Calculated properties

* TlNiCl3 [Pm-3m, #221]: r²SCAN+rVV10 density 5.62 g/cm^3, signed distance to the hull of all other phases (positive above) 33 meV per atom, atomization energy per atom 3.38 eV/atom
* SmZn3As3 [P6_3/mmc, #194]: r2SCAN density 6.24 g/cm^3, signed distance to the hull of all other phases (positive above) -12 meV per atom
* MnAlF5 [Cmcm, #63]: r2SCAN density 3.49 g/cm^3, signed distance to the hull of all other phases (positive above) 15 meV per atom, atomization energy per atom 5.04 eV/atom; vs measured: MnAlF5 (Ama2): density 3.52 g/cm³ (pycnometry)
* Li2EuBe2Si2 [R-3m, #166]: r²SCAN+rVV10 density 3.53 g/cm^3, signed distance to the hull of all other phases (positive above) 34 meV per atom, atomization energy per atom 3.63 eV/atom, electronic density of states at the Fermi level N(E_F) 0.53 per eV per atom